Calculated properties

According to DFT (r2SCAN), the (0001) surface of HfHgB (space group P-3m1) has a surface energy per unit area of 1.03 J m-2. At the DD-r²SCANH with spin-orbit coupling level, gallium telluride (space group R3m, no. 160) shows a DD-r²SCANH E_g(min. direct) − E_g(fundamental) of 0.34 eV.